DFT-PBEsol gives vacancies created by randomly removing Fe atoms in FeSi2 (iron disilicide) [P4/mmm] (Fe-site fraction 19%, overall site fraction 6.2/100) a typical spacing from one iron atom to the closest other iron atom of 2.64 Å, a typical nearest-neighbor distance from Fe to Si of 2.32 Å and a typical spacing from one silicon atom to the closest other silicon atom of 2.35 Å.